| crystal | system | functional | remark | result |
|---|---|---|---|---|
| OH-terminated α-quartz SiO$_{2}$(0001) (9.7 geminal silanols/nm²) | etch step (*O)2Si(OH)2 + HF(g) + NH3(g) → (*O)SiF(OH)2 + *OH + NH3(g) (HF breaking the Si-O back bond, with NH3 as the proton's relay), cell area 1.44 nm² | ωB97M-V//r2SCAN+rVV10 | r2SCAN+rVV10 missed its lab check on barriers; a lower path may exist | reaction barrier with respect to the adsorbed reactant 1.42 eV |
| β-Si$_{3}$N$_{4}$(0001) slab covered with 6.0 F/nm² and 6.0 NH/nm² | etch step (*N)2SiF2 + HF(g) + HF(g) → (*N)SiF3 + *NH + HF(g) (HF breaking the Si-N back bond, with a second HF as the proton's relay; once the site has reacted with 1 HF; the site also has a dative bond to *NH2), in-plane cell area of 1.50 nm² | HSE06-D3(BJ)//r2SCAN+rVV10 | r2SCAN+rVV10 missed its lab check on barriers; a higher saddle may lie on the way; a lower path may exist | reaction barrier measured from the adsorbed initial state 1.69 eV; TS energy relative to isolated reactants 0.67 eV |